{"formula": "low-density amorphous structure of InGaZnO₄ at 5.24 grams per cubic centimetre", "case": "O atom (bonded to 3 In and 1 Ga; 3.10 Å from the defect) at an O vacancy (charge +2; the missing O was bonded to 2 Ga and 1 Zn; nearest metals Zn at 2.3 Å, Ga at 2.5 Å, Ga at 2.7 Å, In at 3.3 Å and Ga at 3.8 Å)", "xc": "r²SCAN", "remark": "such values missed their lab check; a learned potential made the glass; includes a lasting rearrangement of the glass", "quadrupole coupling C_Q of ¹⁷O [MHz]": 3.50, "field-gradient asymmetry η": 0.29}